First-principles data

[DFT-PBEsol] hydroxylated (101) face of α-cristobalite SiO2 with 4.9 OH nm⁻² present as single silanols, band of the rock of CH3 bonded to N (mixed with the antisymmetric deformation of CH3 bonded to N; the highest in wavenumber of 3 such; 2 modes per cell) at the reacting site before the step O-Hf(C5H5)(NMe2)2* → O-HfH(C5H5)(NMe2)* + MeN=CH2 (earlier: HfCp(NMe2)3 binds at O-H and loses NMe2 as HNMe2), computational cell 1.6 nm² in area (remark: such values missed their lab check in r2SCAN+rVV10): intensity-weighted band centre (harmonic) = 1233 1/cm
[DFT-PBEsol] H-terminated Si(100)-(2×1) (one H per dimer atom), band of the symmetric Al-C stretch of CH3 bonded to Al (mixed with the rock of CH3 bonded to Al; one mode per cell) at the reacting site after the step Si-H* + AlMe3 → Si-AlMe2* + CH4, computational cell 1.2 nm² in area (remark: the product may have lower forms): harmonic frequency ω = 570 1/cm
[DFT-PBEsol] β-Si3N4(0001) with NH2 and NH coverages of 6.0 and 6.0 nm⁻², band of the bend of NH bonded to two Si (mixed with the wag of NH2 bonded to Si; torsion of NH2 bonded to Si; the 3rd highest in wavenumber of 3 such; one mode per cell) at the reacting site after the step Mo(CO)6 → Mo(CO)5* + CO, computational cell 1.5 nm² in area (remark: such values missed their lab check in r2SCAN+rVV10; the product may have lower forms): harmonic frequency ω = 722 1/cm